crystal  symmetry  case  method  remark  result
hexagonal WNbS4  P-6m2  Sb_{Nb} defect, site fraction 1/4  GFN1-xTB (tight binding)  -  density of states within about 0.4 eV of the Fermi level 0.364 states/eV per atom
tetragonal yttrium nickel borocarbide (YNi2B2C)  I4/mmm  -  DFT (PBEsol)  -  density of states within about 0.4 eV of the Fermi level 0.389 states/eV per atom
trigonal Al6N5P  P3m1  -  DFT (PBEsol)  -  density of states within about 0.4 eV of the Fermi level 0.079 states/eV per atom
AuBeSb  Cmc21  neutral Au-on-Sb antisite, 24-atom cell  revPBE  -  density of states within about 0.4 eV of the Fermi level 0.188 states/eV per atom
Ag6InSn  Pmm2  neutral Sn vacancy, 32-atom cell  revPBE  -  density of states within about 0.4 eV of the Fermi level 0.280 states/eV per atom
trigonal ordered HfSe1.2Te0.8  P3m1  In_{Hf} defect (site 5 of 5), 6.67% In-doped  PBE+D3(BJ)  -  density of states within about 0.4 eV of the Fermi level 0.231 states/eV per atom
Li4Mg3Cd  R-3m  In substituting for Mg (8-fold site), 1 in 12  LAK  -  density of states within about 0.4 eV of the Fermi level 0.333 states/eV per atom
monoclinic ordered Hf0.25Ti0.75N  C2/m  O_{N} defect (next to 2 Hf and 4 Ti), 6.25% O-doped  r2SCAN meta-GGA  -  density of states within about 0.4 eV of the Fermi level 0.391 states/eV per atom
hexagonal NbTaCP  P-6m2  -  DFT (PBE)  -  density of states within about 0.4 eV of the Fermi level 0.468 states/eV per atom; energy of mixing from TaNbC2 and TaNbP2 in the P-6m2 structure 341.6 meV/atom
orthorhombic Ni8CoFe3  Cmmm  neutral Va_{Ni} defect (site 2 of 3), 24-atom host supercell  DFT (PBE)  -  density of states within about 0.4 eV of the Fermi level 0.818 states/eV per atom; spin polarisation near the Fermi level -55.11 %; net spin moment of the cell 30.13 μB; largest spin moment on one atom 2.933 μB
SnGeSi4  Cm  In substituting for Si (site 3 of 8), 1 in 24  r2SCAN meta-GGA  doubtful  density of states within about 0.4 eV of the Fermi level 0.099 states/eV per atom
trigonal NbTi5N6  P-3m1  Zr_{Nb} defect, site fraction 1/4  DFT (PBEsol)  -  density of states within about 0.4 eV of the Fermi level 0.409 states/eV per atom